With r2SCAN+rVV10, we obtain for Ba3TcN3 (No. 176) a volume of 23.2 Å^3/atom.
Calculations on In4S3 (Pnnm) with r²SCAN yield a volume of 26.1 Å^3/atom.